Calculated properties

- BeTl2PbTe4 (Fmm2), on the lattice of BeTl2GeTe4: r²SCAN avg. NN distance r_NN 2.771 angstrom, average of the 4 shortest interatomic distances from the Pb site 2.877 angstrom
- orthorhombic Ag3NbSe2Te2 (Fmm2): PET-OMat-S (machine-learned potential) formation energy -0.16 eV per atom